Simulation summary

Q: What does r²SCAN+rVV10 give for triclinic C₁₃H₉Fe₂NO₆S (P-1)?
A: The mean atoms-in-molecules (AIM) charge on N is -1.31 e, the mean atoms-in-molecules (AIM) charge on H is 0.08 e, the mean atoms-in-molecules (AIM) charge on Fe is 0.87 e, the mean atoms-in-molecules (AIM) charge on C is 0.49 e, the mean atoms-in-molecules (AIM) charge on O is -1.20 e and the mean atoms-in-molecules (AIM) charge on S is -0.27 e.

Task: estimate the r2SCAN result for monoclinic Mn₃Ga₂Al₂ (C2/m).
Answer: mean atoms-in-molecules (AIM) charge on Mn -0.07 e, mean atoms-in-molecules (AIM) charge on Ga -0.48 e and mean atoms-in-molecules (AIM) charge on Al 0.59 e

Q: What does r2SCAN give for trigonal CsRbAlF₆ (P3m1)?
A: The mean atoms-in-molecules (AIM) charge on Cs is 0.94 e, the mean atoms-in-molecules (AIM) charge on Rb is 0.93 e, the mean atoms-in-molecules (AIM) charge on Al is 2.63 e and the mean atoms-in-molecules (AIM) charge on F is -0.75 e.

Task: estimate the r2SCAN result for tetragonal BaRhPdIn₂ (P4/nmm).
Answer: mean atoms-in-molecules (AIM) charge on Ba 1.28 e, mean atoms-in-molecules (AIM) charge on Rh -1.06 e, mean atoms-in-molecules (AIM) charge on Pd -0.77 e and mean atoms-in-molecules (AIM) charge on In 0.28 e

Task: estimate the r2SCAN result for orthorhombic TbWC₂ (Pnma).
Answer: mean atoms-in-molecules (AIM) charge on Tb 1.72 e, mean atoms-in-molecules (AIM) charge on W 1.61 e and mean atoms-in-molecules (AIM) charge on C -1.66 e

Q: What does r2SCAN give for orthorhombic Ca₃LaAu₂ (Pmc2₁)?
A: The mean atoms-in-molecules (AIM) charge on Ca is 1.26 e, the mean atoms-in-molecules (AIM) charge on La is 1.02 e and the mean atoms-in-molecules (AIM) charge on Au is -2.40 e.

Task: estimate the r2SCAN result for tetragonal SrNiCuSi₂ (I-4m2).
Answer: mean atoms-in-molecules (AIM) charge on Sr 1.35 e, mean atoms-in-molecules (AIM) charge on Ni -0.43 e, mean atoms-in-molecules (AIM) charge on Cu -0.30 e and mean atoms-in-molecules (AIM) charge on Si -0.31 e

Q: What does r2SCAN give for tetragonal Ho₅Co₂Bi (I4/mcm)?
A: The mean atoms-in-molecules (AIM) charge on Ho is 1.15 e, the mean atoms-in-molecules (AIM) charge on Co is -1.93 e and the mean atoms-in-molecules (AIM) charge on Bi is -1.89 e.

Task: estimate the r2SCAN result for orthorhombic PbLuCuSe₃ (Cmcm).
Answer: mean atoms-in-molecules (AIM) charge on Pb 1.07 e, mean atoms-in-molecules (AIM) charge on Lu 1.90 e, mean atoms-in-molecules (AIM) charge on Cu 0.30 e and mean atoms-in-molecules (AIM) charge on Se -1.09 e

Task: estimate the r2SCAN result for Ca2Pt3CuSb4 (P-4m2).
Answer: mean atoms-in-molecules (AIM) charge on Ca 1.48 e, mean atoms-in-molecules (AIM) charge on Pt -1.19 e, mean atoms-in-molecules (AIM) charge on Cu -0.02 e and mean atoms-in-molecules (AIM) charge on Sb 0.16 e

Task: estimate the r2SCAN result for cubic Ni₅RhSe₈ (F-43m).
Answer: mean atoms-in-molecules (AIM) charge on Ni 0.47 e, mean atoms-in-molecules (AIM) charge on Rh 0.14 e and mean atoms-in-molecules (AIM) charge on Se -0.31 e

Q: What does r²SCAN+rVV10 give for orthorhombic CsCuThSe₃ (Cmcm)?
A: The mean atoms-in-molecules (AIM) charge on Cs is 0.80 e, the mean atoms-in-molecules (AIM) charge on Cu is 0.32 e, the mean atoms-in-molecules (AIM) charge on Th is 2.21 e and the mean atoms-in-molecules (AIM) charge on Se is -1.11 e.